Calculated properties

monoclinic HfO₂, substitutional Re impurity at the Hf site, spin magnetic moments of 2 and 3 μB in charge states +1 and 0, respectively by HSE06 (remark: a lower electronic state was found; such barriers missed their lab check, and real ones can be far lower) => classical capture barrier from the configuration-coordinate curves (electron capture at charge +1) 0.26 eV, Marcus capture barrier (electron capture at charge +1) 0.22 eV